| compound | space group | method | magnetic moment per atom [μ_B/atom] |
|---|---|---|---|
| Cr2GeSb4O13 | Cc | r2SCAN+U | 0.14 |